Calculated properties

Calculations on Mg8Sn3Ge (Pm-3m) with r2SCAN shifted to the HSE06 gap yield an α_direct at λ = 589 nm of 7.6 per μm and a limiting efficiency of a 0.5-micrometre-thick solar cell based on the direct absorption spectrum of 4.5 %.
Calculations on zirconium bismuth telluride (Zr6Bi2Te) (Amm2) with r²SCAN yield a mean net atomic charge of Zr from Bader analysis of 0.84 e, a mean net atomic charge of Bi from Bader analysis of -1.64 e and a mean net atomic charge of Te from Bader analysis of -1.79 e.
Calculations on cobalt nickel antimonide (CoNiSb) (P4/nmm) with r²SCAN yield a N(EF) including spin-orbit coupling of 1.00 per eV per atom.
Calculations on Ra2AmSbO6 (R-3m) with r2SCAN shifted to the HSE06 gap yield a no(589 nm) of 2.02 and a refractive index nc at 589 nm of 2.08.
Calculations on K3La2DyTe6 (C2/m) with r2SCAN+rVV10 yield an electron density-of-states effective mass of 1.4 m0, a conduction-band effective DOS at 300 K of 4.2e+19 cm⁻³, an energy separation between the two lowest conduction bands of 0.15 eV, a hole effective mass mh* of 0.70 m0, a hole density-of-states effective mass of 1.2 m0 and an effective DOS Nv (T = 300 K) of 3.5e+19 cm⁻³.
Calculations on strontium manganese arsenide (Sr4MnAs4) (P4_2/nmc) with r2SCAN+rVV10 yield a modulus of rigidity (G) of 24.5 GPa, an E of 62.4 GPa, a Poisson's ratio ν of 0.28, a theoretical density of 4.50 g/cm³, a K of 46.3 GPa and a Ranganathan–Ostoja-Starzewski anisotropy index of 0.37.
With r2SCAN+rVV10 shifted to the HSE06 gap, we obtain for C8H12CdN8O4 (P2_1/c) a n∞ of 1.78, a clamped-ion dielectric permittivity ε(∞) of 3.16, a refractive index at 589 nm of 1.83, a long-wavelength Δn of 0.359, a Δn at 589 nm of 0.422 and an Abbe number of 19.
Calculations on calcium bismuth phosphide (Ca3BiP) (Pnma) with r2SCAN+rVV10 yield an electron effective mass m* of 0.39 m0.
With r²SCAN, we obtain for Ti2Mn2Ir2GaGe (P-4m2) a mean net atomic charge of Ti from Bader analysis of 1.36 e, a mean net atomic charge of Mn from Bader analysis of 0.41 e, a mean net atomic charge of Ir from Bader analysis of -1.71 e, a mean net atomic charge of Ga from Bader analysis of 0.10 e and a mean net atomic charge of Ge from Bader analysis of -0.23 e.
With r²SCAN, we obtain for intermetallic TaRh2Ir8 (C2/m) a plasma frequency of 4.66 eV, a Fermi-surface rms average of vF of 3.64 ×10⁵ m/s, an interconnect figure of merit ρλ of 9.07 ×10⁻¹⁶ Ω m², an ωp,min of 4.57 eV, an ωp,max of 4.74 eV and a ρλ product along the best axis of 8.44 ×10⁻¹⁶ Ω m².
Calculations on sodium lead plutonium fluoride (Na2PbPuF8) (Pmmm) with r²SCAN yield a magnetic moment per atom of 0.33 μB per atom.
Calculations on cadmium palladium chloride (Cd2PdCl8) (C2/m) with r2SCAN+rVV10 yield a volume per atom of 25.3 A^3/atom.
With HSE, we obtain for cerium gadolinium nitride (CeGd4N5) (I4/m) a calculated band gap of 0.00 eV.
Calculations on Cu2CdSiTeSe3 (Cm) with r²SCAN yield an electric field gradient (EFG) Vzz at copper nuclei of 0.70 ×10²¹ V/m², a Cu-site field-gradient asymmetry parameter of 0.97, a modulus of the copper nuclear quadrupole coupling e²Qq/h of 3.75 MHz, a highest nuclear quadrupole resonance frequency of copper of 2.15 MHz, an electric field gradient (EFG) Vzz at cadmium nuclei of 5.67 ×10²¹ V/m² and a Cd-site field-gradient asymmetry parameter of 0.28.
With r2SCAN+rVV10, we obtain for Ba2AlSe4 (P21/c) a volume per atom of 30.3 A^3/atom.
With r²SCAN, we obtain for intermetallic Cr3NiPt12 (P4/mmm) a volume per atom of 14.7 A^3/atom.
Calculations on Mn4B2S6O25 (P-3) with r2SCAN+U yield a mean net atomic charge of Mn from Bader analysis of 1.65 e, a mean net atomic charge of B from Bader analysis of 2.47 e, a mean net atomic charge of S from Bader analysis of 4.12 e and a mean net atomic charge of O from Bader analysis of -1.45 e.
With r²SCAN, we obtain for MgZn2-type TbTc2 (remark: elastically unstable) an elastic stiffness C11 of 179 GPa, an elastic stiffness C12 of 193 GPa, an elastic stiffness C13 of 149 GPa, an elastic stiffness C33 of 224 GPa and an elastic stiffness C44 of 0.9 GPa.
Calculations on strontium nickel copper phosphide (Sr3Ni2Cu2P4) (P-3m1) with r²SCAN yield a DOS(EF) of 0.33 per eV per atom.
Calculations on intermetallic NbPd6In (P4/mmm) with r²SCAN yield a bulk elastic modulus of 183 GPa.
With r²SCAN, we obtain for intermetallic Zr2RuPt5 (Pbam) an imaginary part of the dielectric constant due to interband transitions at 0.5 eV of 40, an imaginary part of the dielectric constant due to interband transitions at 0.75 eV of 36, an imaginary part of the dielectric constant due to interband transitions at 1 eV of 26, an imaginary part of the dielectric constant due to interband transitions at 1.25 eV of 19, an imaginary part of the dielectric constant due to interband transitions at 1.5 eV of 23 and an imaginary part of the dielectric constant due to interband transitions at 2 eV of 26.
With r2SCAN + SOC, we obtain for C15H11Br2CuN2O (P-1) a spin splitting of the valence band of 0.00 meV, a valence-band spin-splitting strength αv of 0.00 eV Å, a conduction band spin-splitting energy of 0.00 meV and a linear spin-splitting coefficient of the conduction band of 0.00 eV Å.
With r²SCAN, we obtain for intermetallic SrCaAl (Cmcm) a ρλ along the worst axis of 41.4 ×10⁻¹⁶ Ω m² and a spin polarization of the current of -16 %.
With r²SCAN, we obtain for LaFeCoGe2 (I-4m2) a 5d-projected electron count per La site in the occupied bands of 2.2, an occupied La 5d band center relative to the Fermi level of -2.76 eV, a 4f-projected electron count per La site in the occupied bands of 0.2, an occupied La 4f band center relative to the Fermi level of -1.87 eV, a 3d-projected electron count per Fe site in the occupied bands of 6.7 and an occupied Fe 3d band center relative to the Fermi level of -2.63 eV.
Calculations on ordered Nb3In0.25Ga0.75 (Pmmm) with r²SCAN yield a 4s-projected electron count per Ga site in the occupied bands of 1.0, an occupied Ga 4s band center relative to the Fermi level of -7.05 eV, a 4p-projected electron count per Ga site in the occupied bands of 2.3 and an occupied Ga 4p band center relative to the Fermi level of -2.68 eV.
With r²SCAN, we obtain for intermetallic Ba2Au6InAl (C2/m) a 5p-projected electron count per Ba site in the occupied bands of 6.0, an occupied Ba 5p band center relative to the Fermi level of -14.16 eV, a 5d-projected electron count per Au site in the occupied bands of 9.7, an occupied Au 5d band center relative to the Fermi level of -4.62 eV, a 5s-projected electron count per In site in the occupied bands of 1.4 and an occupied In 5s band center relative to the Fermi level of -6.12 eV.
Calculations on dysprosium aluminum chloride (DyAl3Cl12) (P3_112) with r2SCAN+rVV10 yield an electron effective mass along the c axis of 28 m0.
Calculations on Cu2HgSiTe2Se2 (C2) with r2SCAN+rVV10 shifted to the HSE06 gap yield a n (λ = 589 nm, E nearly ⊥ ab) of 3.63, an index of refraction for b-polarized light (589 nm) of 3.66 and a n (λ = 589 nm, E at 4° to a) of 3.76.
With r2SCAN+rVV10, we obtain for Ca3MgTe4 (P4/mmm) an electron density-of-states effective mass of 0.72 m0, a conduction-band effective DOS at 300 K of 1.5e+19 cm⁻³, an energy separation between the two lowest conduction bands of 0.07 eV, a hole effective mass mh* of 0.63 m0, a hole density-of-states effective mass of 0.97 m0 and an effective DOS Nv (T = 300 K) of 2.4e+19 cm⁻³.
With r2SCAN+U, we obtain for CsVO(PO4) (P2_12_12_1) a modulus of the vanadium nuclear quadrupole coupling e²Qq/h of 10.1 MHz, a highest nuclear quadrupole resonance frequency of vanadium of 2.17 MHz, an electric field gradient (EFG) Vzz at phosphorus nuclei of 1.46 ×10²¹ V/m² and a P-site field-gradient asymmetry parameter of 0.07.
With r2SCAN+rVV10, we obtain for C15H12O2 (P2_1) a volume per atom of 9.1 A^3/atom.
With r²SCAN, we obtain for NdPaN2Se (I4mm) a volume per atom of 19.2 A^3/atom.